Crystal, Symmetry, Case, Method, Result
Ca2YMg5 intermetallic, I4/mmm, -, DFT (r2SCAN), width of the energy range where the principal components of Re ε differ in sign 0.00 eV; ⟨ε2^inter⟩ (800–2500 nm) 32
strontium calcium silicide (SrCa2Si6), C2/m, -, DFT (r2SCAN), modulus of elasticity in shear 38.9 GPa; Young's modulus E 97.0 GPa; Poisson's ratio σ 0.25; density ρ 2.80 g/cm^3; bulk modulus (K) 59.9 GPa; AU 1.5
Y2MnGaC, P4/mmm, -, DFT (r2SCAN), DOS at EF 0.39 per eV per atom
La3ON2, Immm, -, DFT (r2SCAN), DOS at EF 0.24 per eV per atom
barium strontium lanthanum telluride (Ba2Sr3LaTe6), C2/m, -, r2SCAN+rVV10, ρλ product along the least favorable axis 74.8 ×10⁻¹⁶ Ω m²
Sr5Ca3Mn5Ti3O24, P1, -, r2SCAN+U shifted to the HSE06 gap, refractive index n (λ → ∞) 2.44; high-frequency dielectric constant ε∞ 5.94; refractive index at a wavelength of 589 nm 2.69; long-wavelength birefringence 0.029; birefringence at 589 nm 0.090; direct absorption edge (α = 1 μm⁻¹) 2.36 eV
Bi6MgO4(PO4)4, P-1, -, r2SCAN shifted to the HSE06 gap, direct absorption edge (α = 1 μm⁻¹) 4.90 eV; theoretical onset energy in excess of the band gap Eg 0.15 eV; direct absorption edge (α = 10 μm⁻¹) 5.22 eV; 589 nm absorption coefficient due to k-conserving transitions 0.00 per μm; limiting efficiency of a 0.5-micrometre-thick solar cell based on the direct absorption spectrum 0.0 %
Hf2ZrNi9 intermetallic, P4/mmm, -, DFT (r2SCAN), average QTAIM charge of Hf 1.62 e; average QTAIM charge of Zr 1.59 e; average QTAIM charge of Ni -0.54 e
calcium yttrium antimonide (CaY5Sb6), C2/m, -, r2SCAN+rVV10, CIELAB lightness 63; CIELAB a* 3; b* -2; C* value in CIELAB color space 3
LaYCu4, Immm, -, DFT (r2SCAN), Cu 3d electron count per atom (filled states) 9.7; band center ε_3d − EF of occupied Cu states -3.24 eV
CaPd2In5 intermetallic, Immm, -, DFT (r2SCAN), Drude plasma frequency 4.96 eV; rms Fermi velocity ⟨v_F²⟩^(1/2) 8.54 ×10⁵ m/s; ρ0 × λ 17.9 ×10⁻¹⁶ Ω m²; lowest Drude plasma frequency 4.52 eV; Drude plasma energy (maximum over directions) 5.50 eV; resistivity × MFP along the best axis 14.9 ×10⁻¹⁶ Ω m²
Ti2O3F, Pnnm, -, r2SCAN+U, splitting between the top valence band and the next same-spin band 0.00 eV
MnPd8In2 intermetallic, C2/m, -, DFT (r2SCAN), maximum sphere-projected spin moment 4.23 Bohr magnetons
HfP2S6, R3, -, r2SCAN+rVV10, effective mass of electrons 1.70 m0
Sr2Ca6IrAg, Fm-3m, 193Ir Mössbauer spectrum, DFT (r2SCAN), Ir isomer shift δ (vs. Ir metal) 2.80 mm/s; Mössbauer quadrupole splitting of iridium 0.00 mm/s
VCo5Ni6 intermetallic, Immm, -, DFT (r2SCAN), DOS at EF 0.68 per eV per atom